| Crystal | Symmetry | Case | Theory | Remark | Result |
|---|---|---|---|---|---|
| (413) twinning boundary of C11b WSi2 | - | - | r2SCAN | not checked against measurements | grain boundary energy 2.261 J/m²; excess volume per area 0.20 Å |
| amorphous SiO2 with a methylated surface, used as a model of SiOCH, having 2.8 Si-CH3 and 1.4 OH per square nanometer | - | H2O adsorbed on a full inhibitor layer of bis(dimethylamino)dimethylsilane (bound by SiMe2(NMe2)2 + H* → SiC4H12N* + C2H7N; 0.7 per nm²), 1.45 nm² cell | HSE06-D3(BJ)//r2SCAN+rVV10 | r2SCAN+rVV10 missed its lab check on layers' densities and losses; one patch of a glass that a learned potential made; the slab may have a lower form | molecular adsorption energy (negative if bound) -0.30 eV |
| *HCOOH → *COOH + *H over Ru(10-11) | - | - | optB88-vdW//rev-vdW-DF2 | the same calculation in rev-vdW-DF2 missed its lab check | activation barrier from the adsorbed reactant 0.17 eV; energy of the transition state relative to the gas-phase reactant -0.89 eV |
| gas-phase dissociative ionization e⁻ + AlCl3(PMe3) → AlCl2(PMe3)⁺ + Cl + 2 e⁻ | - | - | PBE0-D3(BJ)//ωB97X-D3(BJ) | not checked against measurements | thermochemical threshold energy at 0 K 10.85 eV |
| gas-phase reaction TiCp(NMe2)3 → TiCpH(NMe2)2 + MeN=CH2 | - | - | transition-state theory on ωB97M(2)//PBE0-D3(BJ) | not checked against measurements | log10 of the high-pressure rate constant in s⁻¹ (200 °C) -11.5; log10 of the high-pressure rate constant in s⁻¹ (300 °C) -7.3; log10 of the high-pressure rate constant in s⁻¹ (400 °C) -4.4 |
| amorphous HfO2 with 6.7×10¹⁴ OH/cm² | - | reaction [C5H7O2]* + HfCp2Me2 → Me* + [C5H7O2]Hf(C5H5)2Me* (HfCp2Me2 = bis(cyclopentadienyl)dimethylhafnium) at a full inhibitor layer of acetylacetone (enol) (bound by Hacac + OH* → C5H7O2* + H2O; 3.3 per nm²), 1.19 nm² cell, gas at 10 Pa | transition-state theory on rev-vdW-DF2//r2SCAN+rVV10 | not checked against measurements; a higher saddle may lie on the way; an unconfirmed saddle; one patch of a glass that a learned potential made; with estimated vibrations | Arrhenius activation energy of the reaction from the adsorbed state (250 °C) 1.81 eV; log10 of the rate constant of the reaction from the adsorbed state in s⁻¹ (250 °C) -6.2; log10 of the forward rate per site in s⁻¹, ignoring the reverse reaction (250 °C) -15.5 |
| Si | Fd-3m | Al on Si's site at the coherent twin boundary on (111), charge 0, with its carrier, as in a heavily doped crystal | r2SCAN (VASP) | - | relaxation volume (far from the fault) 5.3 Å³ |
| Ga2RuLi | Fm-3m | - | r2SCAN + Boltzmann transport with electron-phonon scattering | this method missed its lab check on Hall coefficients for a constant mean free path | ordinary weak-field Hall coefficient at 295 K (negative if electron-like) 0.520 ×10⁻¹⁰ m³/C; phonon-limited Hall mobility at 295 K 2.2 cm²/(V s) |
| Ga2SrH2 | P-3m1 | r2SCAN structure | r2SCAN + Boltzmann transport with a constant relaxation time | this method missed its lab check on Hall coefficients for a constant mean free path; its Fermi surface is small, so slight doping could change this greatly; the mean Hall coefficient's sign depends on the scattering that is assumed | ordinary weak-field Hall coefficient at 295 K (negative if electron-like) (field along a) -54.0 ×10⁻¹⁰ m³/C; ordinary weak-field Hall coefficient at 295 K (negative if electron-like) (field along c) 390 ×10⁻¹⁰ m³/C; ordinary weak-field Hall coefficient at 295 K (negative if electron-like) (averaged over directions) 93.8 ×10⁻¹⁰ m³/C |
| NH2/NH-terminated a-Si3N4 (4.3 NH2 nm⁻², 4.3 NH nm⁻²) | - | O atom (in CO2; bonded to C, and to Si of the surface) of reacted CO2 (turned into CH2NO2 (with NH2 from the slab, on Si)), coverage 0.86 per nm² | r2SCAN on r2SCAN+rVV10 geometries | one small patch, and a learned potential made the glass; the surface is metastable, as it has a lower form; other products may be lower | Bader charge of O (ground state) -1.41 e; Bader charge of O (with the core hole, counting its charge) -0.81 e; adsorbate's gain of Bader electrons with the core hole (which overstates the charge transfer) 0.35 |
| amorphous InGaZnO4 with a low mass density of 5.24 g cm⁻³ | - | Zn atom (neighbours O at 1.92, 2.01 and 2.10 Å; H at 1.74 Å; nearest metal Zn at 2.91 Å; 1.74 Å from the defect) at an O vacancy holding one H (charge 0; as H on metal; the missing O was bonded to 2 In and 2 Zn; nearest metals In at 1.8 Å, In at 2.2 Å, Zn at 2.3 Å, Zn at 2.5 Å and Ga at 4.0 Å) | r2SCAN | not checked against measurements; a learned potential made the glass; the isotropic part lacks core polarization; this form is never the stable one in HSE06 | isotropic ⁶⁷Zn hyperfine coupling 38.2 MHz; principal ⁶⁷Zn hyperfine value (smallest in size) 34.7 MHz; principal ⁶⁷Zn hyperfine value (middle in size) 35.7 MHz; principal ⁶⁷Zn hyperfine value (largest in size) 44.3 MHz |
| amorphous In-Ga-Zn oxide (In:Ga:Zn = 1:1:4) | - | O atom (neighbours Ga at 1.83 Å (which has 5 O), Zn at 1.95 Å (4 O), In at 2.06 Å (6 O)), defect-free, quenched sample 3, 1 eV broadening, energy scale calibrated to ZnO's measured peak | LAK with a full core hole on r2SCAN geometries | such values missed their lab check; a learned potential made the glass | onset of the O K-edge absorption (where the cross-section reaches 0.25 Mb) 532.11 eV; centroid of the O K-edge absorption (over 528 to 548 eV) 538.96 eV; peak energy of the O K-edge absorption (1st of 3 peaks) 533.8 eV; peak energy of the O K-edge absorption (2nd of 3 peaks) 540.1 eV; peak energy of the O K-edge absorption (3rd of 3 peaks) 545.5 eV |
| amorphous In-Ga-Zn-O (In:Ga:Zn = 5:1:3) | - | H atom (neighbours In at 1.84 Å (which has 4 O), In at 1.91 Å (5 O); nearest O at 2.52 and 2.77 Å) at an O vacancy holding one H (charge 0; as H on metal; the missing O was bonded to 2 In, 1 Ga and 1 Zn; nearest metals In at 2.0 Å, In at 2.0 Å, In at 2.6 Å, In at 3.3 Å and Ga at 3.5 Å) | LAK on r2SCAN geometries | a learned potential made the glass; the structure isn't a minimum in HSE06; it may ionize in a larger cell; this form is never the stable one in HSE06 | net s spin on the atom (in its PAW sphere) 0.008 electrons |
| single Mo adatom on a free-standing pristine 1H-NbS2 monolayer | - | at its deepest site | rev-vdW-DF2 | - | Hirshfeld moment of Mo 0.00 μB; net spin moment 0 μB |
| bare (110) face of tungsten | - | reaction Hf(NEtMe)4 → C12H31HfN4* + H* (by C-H scission; Hf(NEtMe)4 = tetrakis(ethylmethylamido)hafnium) at a full inhibitor layer of trimethoxy(propyl)silane (bound by Si(nPr)(OMe)3 → SiC5H13O2* + CH2O* + ½ H2; 2.0 per nm²), less one molecule per cell,, 1.48 nm² cell, gas at 10 Pa | transition-state theory on optB88-vdW//r2SCAN+rVV10 | not checked against measurements; an unconfirmed saddle; assumes that the H is carried off; the reference layer relaxed to a lower form; with estimated vibrations | log10 of the net rate per site in s⁻¹, ignoring competing reactions (150 °C) 3.3; log10 of the net rate per site in s⁻¹, ignoring competing reactions (250 °C) 2.4; log10 of the net rate per site in s⁻¹, ignoring competing reactions (350 °C) 0.9 |
| the reaction iPr-dad* → CH3CH(CH3)NCHCHNC(CH3)CH3* + H* on Ni/Si-terminated NiSi(111) | - | iPr-dad: 1,4-diisopropyl-1,4-diazabutadiene | harmonic transition-state theory on r2SCAN+rVV10//rev-vdW-DF2 | the same calculation in rev-vdW-DF2 missed its lab check on barriers; the surface itself rearranges | log10 of the forward rate constant in s⁻¹ (200 °C) -0.7; log10 of the forward rate constant in s⁻¹ (300 °C) 1.8; log10 of the forward rate constant in s⁻¹ (400 °C) 3.5; log10 of the backward rate constant in s⁻¹ (300 °C, per site at unit coverages) 1.3 |
| amorphous HfF4 | - | reaction Hf(NH3)* + NH3(g) → Hf(NH3)2* at a top Hf atom (originally bonded to 6 F), 1.39 nm² cell | r2SCAN+rVV10 | not checked against measurements; one site of one small amorphous model | reaction energy of the ligand's uptake -1.17 eV |
| gaseous N,N-dimethylpropylamine (NMe2Pr) | - | C atom (bonded to 2 H and 2 C), isolated molecule | r2SCAN+rVV10 | - | bond length C-H 1.09 Å; bond length C-C 1.52 Å |
| zinc-blende GaAs | F-43m | Hf on Ga's site, net spin 0 μB at charge +1 and 1 μB at charge 0 | HISS | such values missed their lab check | emission width at 0 K (electron capture at charge +1) 0.10 eV; emission width at 0 K (hole capture at charge 0) 0.10 eV |
| ZnS in the wurtzite structure | - | stress-free | r2SCAN+rVV10 | - | lattice constant a 3.791 Å; lattice constant c 6.226 Å |
| h-BN-like Al0.75Sc0.25N with 16.7% La substitution on the cation sublattice, layers constrained to be planar | - | stress-free, one quasi-random Al28Sc12La8N48 cell | HSE06 on r2SCAN+rVV10 geometries | not checked against measurements | energy relative to the wurtzite phase 177.5 meV per formula unit |
| clean (110)-oriented AlAs surface | - | reaction SiH4(g) → SiH3* + H* (dissociative adsorption; SiH3 goes to the As atom and H to the Al atom) at two bonded surface atoms (bare Al and bare As), 1.36 nm² cell | r2SCAN+rVV10 | its k-points omit Γ, so the gap may be too wide | highest occupied level of the slab (before the step, relative to vacuum) -5.81 eV; lowest unoccupied level of the slab (before the step, relative to vacuum) -3.96 eV |
| an O vacancy in amorphous In-Ga-Zn oxide (In:Ga:Zn = 1:4:1) | - | 174-atom sample no. 1 | HSE06 (relaxed in HSE06) | a learned potential made the glass; not checked against measurements; the RPA puts such levels lower in energy; corrected for the glass's own relaxation | transition level below conduction band (+2/0, between each charge's most stable site) -0.31 eV |
| CH2NH2 adsorbed on RhAl(110) exposing both Al and Rh atoms | - | - | r2SCAN+rVV10//rev-vdW-DF2 | the same calculation in rev-vdW-DF2 missed its lab check | formation energy (against CH4(g), NH3(g) and H2(g)) 0.69 eV |